Calculated properties

compound  space group  method  computed energy band gap [eV]  measured
CuSiB6  C2/m  r2SCAN+rVV10  0.0  -
Mg4CdZnN4  P4/mmm  DD-r2SCANH with spin-orbit coupling  3.1  -
TiNbVSn  Pmmm  PBE  0.0  -
Cs2ZrF6 (cesium hexafluorozirconate)  Fm-3m  HSE06  9.4  -
double perovskite Ba2YSbO6  Fm-3m  an optimally tuned hybrid with spin-orbit coupling  6.5  -
cubic perovskite RbPaO3  -  HSE06  5.0  -
CsLaSe2  R-3m  HSE06  2.9  -
chalcopyrite copper aluminum disulfide  -  an optimally tuned hybrid with spin-orbit coupling  3.6  band gap 3.5 eV (chalcopyrite)